{"compound": "SSeSn2", "space_group": "Cm, No. 8", "method": "TPSS", "remark": "doubtful: it includes the strain energy of another functional's geometry", "energy relative to the ordered Pmn21 structure [meV/atom]": 0.794}
{"compound": "Ge2SSe", "space_group": "Cc, No. 9", "method": "WC", "remark": "doubtful: it includes the strain energy of another functional's geometry", "energy relative to the ordered Pmn21 structure [meV/atom]": -0.465}